According to r²SCAN, cubic Rh [Fm3̄m] ((100) equi-biaxial tensile straining with free Poisson relaxation perpendicular to the plane) (remark: run without spin, though a magnetic state lies lower at the highest stress) has a strain energy (at 0.8% biaxial strain) of 2.5 meV/atom, a strain energy (at 2% biaxial strain) of 15.1 meV/atom, a strain energy (at 4% biaxial strain) of 55.8 meV/atom and a strain energy (at 6% biaxial strain) of 116.0 meV/atom.
At the rev-vdW-DF2 level, Sb in place of one Ti atom 2.2 Å below the Ti(0001) surface (remark: magnetic, but relaxed without spin) shows a height of Sb above the clean surface's top atoms of -2.26 Å, a displacement of Sb from the lattice site of 0.10 Å, a distance from Sb to the nearest Ti of 2.83 Å, a Bader charge of Sb of -1.61 e and a largest displacement of a host atom of 0.13 Å.
According to ωB97X-D3(BJ), the gas-phase oxidative addition Ir(C2H4)Cp + HCl → IrH(C2H4)CpCl has a Hirshfeld charge on the Ir in the first reactant of 0.16 e, a Cl-H distance (reacting bond in the second reactant) of 1.28 Å, a Cl-H Mayer bond order (reacting bond in the second reactant) of 0.99 and a Hirshfeld charge on the Cl in the second reactant of -0.13 e.
At the r2SCAN+rVV10 level, layered hexagonal Al₀.₇₅Sc₀.₂₅N doped with 16.7 cat% Y, held flat (epitaxially strained to the (0001) plane of the wurtzite phase at 0% biaxial strain, single Al₂₈Sc₁₂Y₈N₄₈ SQS) shows a mean Bader charge of Al of 2.50 e, a mean Bader charge of Y of 1.94 e, a mean Bader charge of Sc of 1.86 e and a mean Bader charge of N of -2.25 e.